According to r2SCAN+rVV10, MoZrSeTe<sub>3</sub> (P3m1) has a density of states within about 0.4 eV of the Fermi level of 0.287 states/eV per atom.

At the optB88-vdW level, Ta2VSnSe8 (P3m1) (-2% uniaxial strain along [11-20]) shows a density of states within about 0.4 eV of the Fermi level of 0.490 states/eV per atom, a spin polarisation near the Fermi level of 32.30 % and a largest spin moment on one atom of 1.378 μB.